Computed values

Formula, Symmetry, Case, lab value, Method, Remark, Result
InGa3As2Sb2, P3m1, "+2.4% biaxial strain in the (0001) plane, other dimensions held", -, DFT (PBE), -, average nearest-neighbor distance ⟨dNN⟩ 2.636 Å; shortest Ga–X distance (X in the first shell) 2.530 Å; distance from Ga to its farthest first-shell neighbor 2.725 Å
Ti₃HfSi₂Ge₂, Pm, uniaxial [100] strain of +2%, -, r2SCAN meta-GGA, -, calculated band gap Eg 0.00 eV
CrLi₂OF₄, Cmcm, -, -, r2SCAN meta-GGA, -, net magnetic moment μ 0.25 μB/atom
Hf₂SrCaO₆, P4/mmm, -, -, DFT (PBE), doubtful, directional harmonic mean hole mass ⟨1/mh*⟩⁻¹ 1.209 m_e
AlYN₂, P3m1, -, -, DFT (PBE), -, "density ρ 4.157 g/cm³; average nearest-neighbor distance ⟨dNN⟩ 2.021 Å; a-axis lattice constant 3.461 Å; length of lattice vector c 16.62 Å; ⟨dNN⟩ (Y site, 4-fold coordination) 2.212 Å"
MgTe₃, P4̄2₁m, -, -, DFT (PBE), -, lowest optical phonon frequency at Γ (imaginary shown as negative) 31.46 cm-1
ZnSnN2, R3m, "+2.25% biaxial strain in the (11-20) plane, other dimensions held", -, PBE+D3(BJ), -, strain-induced change in total energy 12.38 meV atom⁻¹; average in-plane stress (tensile positive) 6.006 GPa
ordered Sn₀.₅Ge₀.₅S, Pmc2₁, -, -, vdW-DF-C09, -, calculated band gap Eg 0.78 eV
CaCd2P2, P-3m1, "+2% biaxial strain in the (0001) plane, other dimensions held", -, PET-OMat-S (machine-learned potential), -, strain-induced change in total energy 8.210 meV atom⁻¹; average in-plane stress (tensile positive) 2.748 GPa
NiPtCo₂, P4/mmm, -, -, EAM (force field), -, Voigt–Reuss–Hill shear modulus 58.14 GPa; Young's modulus E in the Hill approximation 158.8 GPa; C11 235.1 GPa; C12 176.3 GPa; C13 178.5 GPa; C33 241.3 GPa
boron nitride (BN), P6̄m2, -, "BN (cubic (c-BN), F-43m): shear modulus = 405 GPa; BN (hexagonal, P63/mmc): Young's modulus = 33.9 GPa (ceramic, 297 K, hot-pressed, 97% BN, perpendicular to molding pressure)", GFN1-xTB (tight binding), -, Voigt–Reuss–Hill shear modulus 78.83 GPa; Young's modulus E in the Hill approximation 195.6 GPa; C11 838.0 GPa; C12 238.9 GPa; C13 1.07 GPa
AlB5N3Sb3, C2, -, -, HSE06@PBE, -, calculated band gap Eg 0.96 eV